First-principles data

[AM05] SrRhNiSb2 (No. 129) (remark: doubtful: it includes the strain energy of another functional's geometry): formation energy = -0.58 eV/atom
[LDA] A15 Mo3Si: density of states within about 0.4 eV of the Fermi level = 0.489 states/eV per atom
[vdW-DF3-opt1] PtAu5 (No. 123): density of states within about 0.4 eV of the Fermi level = 0.391 states/eV per atom
[PBEsol] MnFe3Co3Pt (Pmm2), 1 + 1 superlattice: density of states within about 0.4 eV of the Fermi level = 1.000 states/eV per atom, spin polarisation near the Fermi level = -18.36 %, largest spin moment on one atom = 2.765 μB
[r2SCAN] Y3GaN (No. 221): density of states within about 0.4 eV of the Fermi level = 0.365 states/eV per atom
[PBEsol+DMFT] Ti10VCr (P-62m), 1 + 1 superlattice: largest lasting moment of a d shell in the paramagnet = 2.813 μB, largest instantaneous moment of a d shell = 3.292 μB
[mBEEF] CdHgO2 (No. 51), 1:1 superlattice: density of states within about 0.4 eV of the Fermi level = 0.152 states/eV per atom
[PBEsol] Pd2B (No. 58): bulk modulus = 200 GPa
[MACE-MPA-0 (machine-learned potential)] In2Ga2PN2Sb (No. 81), 2:2 superlattice: volume = 19.7 Å³/atom
[r2SCAN] BaAu2Al2 (No. 129): volume = 22.7 Å³/atom
[r2SCAN] TaNbRu2Co2Al2 (No. 115), 1:1 superlattice: formation energy = -0.57 eV/atom
[PBEsol] MoNi3Cu2Pd2 (No. 6), 2:2 superlattice: volume = 12.3 Å³/atom
[PET-MAD-S 1.6+D3(BJ) (machine-learned potential)] BaSrAt4 (No. 164), 2:2 superlattice: volume = 51.4 Å³/atom
[GW (G0W0@HSE06)] Si4N4SO (No. 8): calculated band gap = 7.01 eV
[PBEsol] Ag5Sn (No. 65): density of states within about 0.4 eV of the Fermi level = 0.292 states/eV per atom
[HSE06] MgLa2C2 (I4/mmm): calculated band gap = 0.00 eV
[PBEsol] Sc3AsS2 (No. 71): volume = 18.0 Å³/atom
[r2SCAN] Sr2Au3Al4As (No. 115): formation energy = -0.68 eV/atom
[PBEsol+D3] Na4SiGeO6 (No. 8), 2:2 superlattice: mean electron effective mass = 0.46 m_e
[r2SCAN] Mn2CoAl (F-43m): net magnetic moment = 2.00 μB/atom; vs observed: saturation moment per atom = 0.487 μB (inverse Heusler, arc-melted)
[PET-OMat-S (machine-learned potential)] MgZnC3 (No. 13), 2:2 superlattice: volume = 12.6 Å³/atom
[r2SCAN] Hf2Ti2In (No. 47), 1:1 superlattice: density = 9.365 g/cm³, mean distance to the nearest neighbour = 2.964 Å, lattice constant a = 3.207 Å, lattice constant b = 4.057 Å, lattice constant c = 15.47 Å, mean distance from Ti to its 12 nearest neighbours = 3.045 Å
[r2SCAN] YPtNiIn (No. 186): formation energy = -0.77 eV/atom
[WC] Ti6AlSn (No. 187), 1:1 superlattice (remark: doubtful: it includes the strain energy of another functional's geometry): formation energy = -0.30 eV/atom
[MS-B86bl] CaMgTaN3 (C2) (remark: doubtful: it includes the strain energy of another functional's geometry): formation energy = -0.98 eV/atom
[r2SCAN] CsScTe2 (No. 166): formation energy = -1.48 eV/atom
[AM05] V2Pd (No. 129): density of states within about 0.4 eV of the Fermi level = 0.950 states/eV per atom
[rev-vdW-DF2] BiSeCl (P63mc): elastic constant C44 = 10.24 GPa, Poisson's ratio (Hill average) = 0.270
[r2SCAN] BaSrMgZnN (No. 47), 1:1 superlattice: volume = 25.8 Å³/atom
[PBEsol] Y3ZnN (No. 221): formation energy = -0.87 eV/atom
[PBEsol+U] Cu2InGaO4 (R-3m), 1 + 1 superlattice: hole mass (harmonic mean over directions) = 2.046 m_e
[r2SCAN] Ta2Nb2C3 (No. 166), 2:2 superlattice: density of states within about 0.4 eV of the Fermi level = 0.286 states/eV per atom